Calculated properties

According to HSE06 hybrid DFT, neutral Cu on the Pt site (CuPt) in PtCuPS₂ in Cmc2₁ (30-atom cell, from the pure elements) (remark: doubtful: it includes the strain energy of another functional's geometry) has a formation energy of 3.22 eV.
At the rVV10 level, MgSn₃O₄ in C2/m shows a mean electron effective mass of 0.67 m_e.
At the r2SCAN meta-GGA level, CsRbPdSe2 in Imm2 shows a mean electron effective mass of 0.80 m_e.
According to r2SCAN+rVV10, Mg substituting for Sr in cubic perovskite SrFeO3 in Pm-3m (1 in 7) has a density of states within about 0.4 eV of the Fermi level of 0.167 states/eV per atom, a spin polarisation near the Fermi level of 11.47 %, a net spin moment of the cell of 27.46 μB and a largest spin moment on one atom of 3.320 μB.
At the HSE06 hybrid DFT level, the (10-10) surface of Y2SiSe in R-3m (3.5 Å film) shows a calculated band gap of 0.00 eV.
According to HISS, Ta2Nb2C3 in R-3m has a calculated band gap of 0.00 eV.
According to r2SCAN+D3(BJ)-ATM, La at the Y position (LaY) in beta-yttrium disilicate in C2/m (1 in 6) has a calculated widest gap near the Fermi level of 5.477 eV and a calculated gap between filled and empty levels of 5.477 eV.
According to DFT (PBEsol), Mn2Al3Si2 in Cm has a shortest distance between two atoms of 2.355 Å.